{"compound": "TaWMo6", "space_group": "No. 123", "system": "neutral Mo monovacancy (site 1 of 3), 32-atom host supercell", "method": "HSE", "near-Fermi-level density of states (DOS, window half-width ≈ 0.4 eV) [states/eV per atom]": 0.479}
{"compound": "Co4Pt4Ni", "space_group": "No. 139", "system": "Cu dopant on a Pt site, substituted fraction x = 1/12", "method": "r²SCAN", "near-Fermi-level density of states (DOS, window half-width ≈ 0.4 eV) [states/eV per atom]": 0.857, "spin polarization ratio near the Fermi energy [%]": -56.66, "net magnetic moment of the simulation cell (spin only) [μB]": 29.26, "largest on-site spin moment [μB]": 2.048}
{"compound": "Zr2NbPt9", "space_group": "No. 123", "system": "neutral Nb-on-Pt antisite defect (site 2 of 4), 24-atom host supercell", "method": "SCAN", "near-Fermi-level density of states (DOS, window half-width ≈ 0.4 eV) [states/eV per atom]": 0.522}
{"compound": "Nb5WCN5", "space_group": "No. 8", "method": "r2SCAN+SOC", "near-Fermi-level density of states (DOS, window half-width ≈ 0.4 eV) [states/eV per atom]": 0.203}
{"compound": "HfZrSnS2Te3Se", "space_group": "No. 8", "method": "r2SCAN+D3(BJ)", "near-Fermi-level density of states (DOS, window half-width ≈ 0.4 eV) [states/eV per atom]": 0.224, "G_Hill [GPa]": 15.39, "Young's modulus E in the Hill approximation [GPa]": 38.27, "maximum zone-centre vibrational frequency of the computational cell [cm^-1]": 323.7, "ΔE_mix vs. P1 HfZr2S2Te3Se and P1 HfSn2S2Te3Se [meV/atom]": -12.87, "ν_VRH": 0.243}
{"compound": "Sr2Zn6Sn3", "space_group": "No. 157", "system": "neutral Sr-on-Sn antisite defect, 33-atom host supercell", "method": "optB88-vdW", "near-Fermi-level density of states (DOS, window half-width ≈ 0.4 eV) [states/eV per atom]": 0.292}
{"compound": "ZrNi2Cu", "space_group": "No. 139", "system": "neutral Zr monovacancy, 32-atom host supercell", "method": "HSE", "near-Fermi-level density of states (DOS, window half-width ≈ 0.4 eV) [states/eV per atom]": 0.338}
{"compound": "AuTeH", "space_group": "No. 2", "system": "neutral Te monovacancy, 36-atom host supercell", "method": "LDA", "near-Fermi-level density of states (DOS, window half-width ≈ 0.4 eV) [states/eV per atom]": 0.154}
{"compound": "Sr2Mg4InGe3", "space_group": "No. 115", "method": "r²SCAN", "near-Fermi-level density of states (DOS, window half-width ≈ 0.4 eV) [states/eV per atom]": 0.238}
{"compound": "1T-PtSe2", "system": "Cd dopant on a Pt site, substituted fraction x = 1/9", "method": "GFN1-xTB (tight binding)", "near-Fermi-level density of states (DOS, window half-width ≈ 0.4 eV) [states/eV per atom]": 0.457}
{"compound": "Sn3Ge3Si", "space_group": "No. 8", "method": "optB88-vdW", "near-Fermi-level density of states (DOS, window half-width ≈ 0.4 eV) [states/eV per atom]": 0.068}
{"compound": "IrCuAl2", "space_group": "No. 67", "system": "Ge dopant on an Al site (14-fold site), substituted fraction x = 1/24", "method": "LDA", "near-Fermi-level density of states (DOS, window half-width ≈ 0.4 eV) [states/eV per atom]": 0.157}